Calculated properties

We ran rVV10 on Al4SSe3 (P3m1) and found that its calculated band gap is 1.17 eV.

We ran HSEsol on Al3BN6Y2 (Cm) (external pressure of 1.5 GPa) and found that its calculated smallest direct gap is 3.392 eV.

We ran SevenNet-0 (machine-learned potential) on HfO6Pb2Sn (P4/mmm) (external pressure of 5 GPa) and found that its volume is 13.8 Å³ per atom.

When Al3N8Sc5 (P3m1) is calculated with r²SCAN, the formation energy is -1.79 eV per atom.

We ran PBE+U on K6NiO4 (P63mc) and found that its formation energy is -1.27 eV per atom.

When NaS3Ta (R3c) is calculated with PET-OMAD-S+D3(BJ) (machine-learned potential) (remark: without LO-TO splitting), the highest zone-center phonon is 483 cm⁻¹.

When I4Sn (P-43m) is calculated with rev-vdW-DF2, the lowest optical phonon at the zone centre (negative if imaginary) is 41.00 cm⁻¹.

When rock-salt CaTe (Fm-3m) is calculated with LDA, the shear modulus (Hill average) is 27.26 GPa, the Young's modulus (Hill average) is 67.89 GPa, the elastic constant C11 is 104.7 GPa, the elastic constant C12 is 14.24 GPa and the elastic constant C44 is 19.18 GPa.